{"formula": "3C-SiC", "xc": "RPBE//rev-vdW-DF2", "remark": "not checked against measurements", "ΔfG at T = 200 °C within the harmonic approximation [eV atom⁻¹]": -0.168, "ΔfG at T = 300 °C within the harmonic approximation [eV atom⁻¹]": -0.164, "ΔfG at T = 400 °C within the harmonic approximation [eV atom⁻¹]": -0.160}
{"formula": "the reaction Si2H6* → SiH3SiH2* + H* on Co/Si-terminated CoSi(100)", "xc": "rev-vdW-DF2", "remark": "this method missed its lab check; the barrier may be too low, as DFT didn't follow the whole path; it probably has a faster way to split", "Ea from the adsorbed reactant [eV]": 0.20, "transition-state energy referenced to the vapour-phase reactant [eV]": -2.06}
{"formula": "free-standing graphene sheet with a six-atom vacancy (one ring), O substituted at its 6 edge sites and one CH4 molecule on top", "xc": "r2SCAN+rVV10", "vibrational zero-point correction to the saddle-point energy for permeation, measured from the free gas [eV]": 0.103}
{"formula": "proton bound to O at the 180° domain wall on (11-20) in R3c LiTaO3", "case": "the Y wall, charge +1, defect at (0.625, 0.875, 0.25) of the non-polar parent's rhombohedral cell, one defect per 81 Å² of wall", "xc": "HSE06 on r2SCAN+rVV10 geometries", "remark": "not checked against measurements", "domain-wall motion barrier without the defect, for the same wall area [eV]": 0.099}
{"formula": "bare W(110)", "case": "reaction [S]* + HfCl4 → Cl* + [S]HfCl3* at a full inhibitor layer of 1,2-ethanedithiol (bound by ethanedithiol → C2H4* + 2 S* + H2; 2.0 per nm²), 1.48 nm² cell, gas at 10 Pa", "xc": "transition-state theory on optB88-vdW//r2SCAN+rVV10", "remark": "not checked against measurements; the product can fall back, so it assumes a further step that takes 1 s; with estimated vibrations", "common logarithm of the net per-site reaction rate in s⁻¹ at 150 °C, competition from other reactions ignored": -4.3, "common logarithm of the net per-site reaction rate in s⁻¹ at 250 °C, competition from other reactions ignored": -6.1, "common logarithm of the net per-site reaction rate in s⁻¹ at 350 °C, competition from other reactions ignored": -7.4}
{"formula": "monoclinic HfO2", "sg": "P2_1/c", "case": "F_{i}, net spin 1 μB at charge 0 and 0 μB at charge -1, in a metastable form at charge 0", "xc": "hybrid DFT (HSE06)", "remark": "such barriers missed their lab check, and real ones can be far lower", "electron capture barrier Eb (classical, CCD, initial charge state q = 0) [eV]": 1.12}
{"formula": "surface reaction Al(CH3)Br2_ads → AlBr2_ads + CH3_ads over Mo(111)", "xc": "RPBE//rev-vdW-DF2", "Ea from the adsorbed reactant [eV]": 0.63, "transition-state energy referenced to the vapour-phase reactant [eV]": -1.94}
{"formula": "first transition state in the aqueous cleavage of the Si-O bond of Si(OH)3-OSi(OH)3 (a cluster model of SiO2) by HO2⁻ (keeping its O-O bond)", "case": "3 further explicit waters, etchant at 1 mol/L, associative path; at this point: Si-O forms and H transfer", "xc": "ωB97M-V/SMD//B3LYP-D4", "Si-O WBO (bond to leaving group)": 0.68, "central Si atomic charge (IAO) [e]": 1.91, "IAO partial charge of the leaving oxygen atom [e]": -1.02, "Wiberg bond index of the forming Si–O bond": 0.21}
{"formula": "melt-quenched amorphous InGaZnO4 (quench rate 270 K/ps)", "case": "In atom (with a share of the trapped electrons; neighbours O at 2.14, 2.23, 2.24, 2.38 and 2.63 Å; nearest metal In at 2.80 Å; 5.23 Å from the defect) at an O vacancy holding one H (charge -1; as H on metal; the missing O was bonded to 2 In and 2 Ga; nearest metals Ga at 1.8 Å, Ga at 2.3 Å, In at 2.5 Å, Zn at 3.4 Å and In at 3.5 Å)", "xc": "HSE06 on r2SCAN geometries", "remark": "such values missed their lab check, which had only other elements; a learned potential made the glass; the structure isn't a minimum in HSE06; it may ionize in a larger cell; metals trap two of the electrons, and in HSE06 such forms are almost never as stable as charge +1; includes a lasting rearrangement of the glass", "¹¹⁵In quadrupole coupling C_Q (eQV_zz/h) [MHz]": -333, "quadrupolar asymmetry": 0.75}
{"formula": "non-polar orthorhombic (Pbcn) HfO2 with Ce on 6.25% of the cation sites", "case": "clamped to the polar phase's (111) plane at +3% biaxial strain, in its own lowest orientation, one quasi-random Hf30Ce2O64 cell", "xc": "DFT-LDA", "remark": "not checked against measurements", "energy referenced to the polar Pca21 film [meV per formula unit]": 70.3}
{"formula": "bare TiN(100) surface", "case": "reaction MoCl5 → MoCl4* + Cl*, 1.16 nm² cell", "xc": "optB88-vdW//r2SCAN+rVV10", "remark": "r2SCAN+rVV10 missed its lab check on barriers", "activation barrier from the adsorbed state [eV]": 0.83, "apparent activation energy relative to the separated reactants [eV]": -5.07}
{"formula": "hexagonal VN", "sg": "P-6m2", "case": "W diffusion by exchange with a vacancy, on V's site, paired with a vacancy of V", "xc": "RPBE on r2SCAN geometries", "remark": "not checked against measurements; activation energies built on it missed their lab check", "migration energy along [001] [eV]": 3.37, "Em (3D), upper bound [eV]": 3.89, "highest saddle-point energy for solute jumps, relative to the most stable solute–vacancy pair [eV]": 3.37}
{"formula": "Si", "case": "nearest-neighbor Fe_{i}–Zn_{Si} pair, charge 0, spin 2, about Cs symmetry, nucleus: Si with 3 Si at 2.34 to 2.35 Å, 1 Zn at 2.43 Å and 1 Fe at 2.74 Å, 2.74 Å from the atom with the most spin", "xc": "r2SCAN on HSE06 geometries", "remark": "the isotropic part lacks core polarization", "²⁹Si a_iso [MHz]": -16.4, "²⁹Si anisotropic hyperfine parameter b (with A∥ = a + 2b) [MHz]": -1.93}
{"formula": "F_ad on free-standing ML h-BN", "xc": "r2SCAN+rVV10", "remark": "not checked against measurements", "binding energy of the free neutral atom to the sheet (positive if bound) [eV]": 1.62}
{"formula": "OH-terminated amorphous Al2O3 (7.2 OH nm⁻²)", "case": "reaction O-H* + MoCl5 → O-MoCl4* + HCl at a full inhibitor layer of benzenethiol (bound by PhSH + OH* → C6H5S* + H2O; 2.7 per nm²), less one molecule per cell,, 1.11 nm² cell", "xc": "r2SCAN+rVV10", "remark": "not checked against measurements; one patch of a glass that a learned potential made; the slab has a lower form", "apparent activation energy relative to the separated reactants [eV]": -0.30, "activation barrier from the adsorbed state [eV]": 1.39, "TS energy on the inhibited surface relative to that on the uninhibited surface, each at its best site [eV]": 1.01, "E(adsorbed products) − E(separated reactants) [eV]": -0.74, "reaction energy between isolated reactants and isolated products [eV]": -0.52}
{"formula": "Ni_Mo in MoSi2(112) (tetragonal, Si-terminated, site depth 3.1 Å)", "xc": "rev-vdW-DF2", "Δz of Ni from the topmost clean-surface atoms (positive outward) [Å]": -3.34, "off-site relaxation distance of nickel [Å]": 0.29, "distance between Ni and the closest Si atom [Å]": 2.38, "net charge on nickel (Bader partitioning) [e]": -0.34, "largest host-lattice atomic displacement u_max [Å]": 0.40}
{"formula": "surface reaction CH3C(C)OH_ads → CH3CC_ads + OH_ads over Ru(0001)", "xc": "RPBE//rev-vdW-DF2", "remark": "not checked against measurements", "reaction energy for separately adsorbed reactants and products [eV]": -0.14}
{"formula": "regular near-interface Si–Si bond in SiO2/Si0.5Ge0.5(001) (Si0.5Ge0.5 pseudomorphic to Si)", "case": "1.6 Å into the Si0.5Ge0.5 from interface 1, total charge 0, reaction: Si-Si + H2 → Si-H + H-Si", "xc": "DFT (r2SCAN)", "remark": "one path at one site in one model; the reactants have a lower arrangement; not checked against measurements", "EIS relative to neutral site + H2(g) [eV]": 0.81}
{"formula": "Sn single atom on free-standing 1H-phase MoS2 monolayer with one Nb dopant occupying one Mo site", "xc": "RPBE on r2SCAN+rVV10 geometries", "remark": "not checked against measurements", "through-plane migration barrier across the sheet from the landing site [eV]": 6.98}
{"formula": "In-Zn-O in the amorphous phase (In:Zn at. ratio 2:1)", "case": "H atom (neighbours Zn at 1.72 Å (which has 4 O), In at 2.30 Å (6 O); nearest O at 2.40 and 2.52 Å) with the most spin in its sphere at interstitial H (charge 0; as H on metal; nearest metals Zn at 1.7 Å, In at 2.3 Å, Zn at 2.4 Å, Zn at 2.6 Å and In at 3.2 Å)", "xc": "HSE06 on r2SCAN geometries", "remark": "a learned potential made the glass; the structure isn't a minimum in HSE06; this form is never the stable one in HSE06", "¹H a_iso [MHz]": 912, "smallest-magnitude principal value of the ¹H hyperfine tensor [MHz]": 910, "¹H A-tensor principal value (middle by absolute value) [MHz]": 912, "principal ¹H hyperfine coupling constant of greatest magnitude [MHz]": 914}
{"formula": "ZnO (wurtzite), Be content 50% of cation sites", "case": "stress-free, one quasi-random Zn24Be24O48 cell", "xc": "r2SCAN+rVV10", "crystal volume per cation-sublattice site [Å3]": 18.12, "c/a ratio": 1.615, "mean internal coordinate u": 0.3794}
{"formula": "Ge in place of one Sc atom 2.6 Å below the Sc-terminated ScSi(010) surface", "case": "axes c < a < b", "xc": "rev-vdW-DF2", "remark": "this method missed its lab check on pure metals; run without spin, though it may be magnetic", "E_sub (Ge replacing Sc, solid Ge and Sc as references) [eV]": 2.93}
{"formula": "aqueous complexation reaction [In(H2O)6]³⁺ + H3SiO4⁻ = [In(H3SiO4)(H2O)5]²⁺ + H2O", "case": "ligand, in any protonation state: silicate", "xc": "ωB97M-V/SMD//B3LYP-D4 with 12 explicit outer waters", "remark": "this method missed its lab check; the method's mean absolute error on like measurements is 1.8 log units", "log K for binding at 25 °C": 6.2, "ΔrG⦵(25 °C) [kJ/mol]": -35.2}
{"formula": "gas-phase dissociation styrene → Ph + C2H3", "xc": "B2GP-PLYP-D3(BJ)//ωB97X-D3(BJ)", "remark": "not checked against measurements", "bond strength (BDE, 0 K) [eV]": 4.96}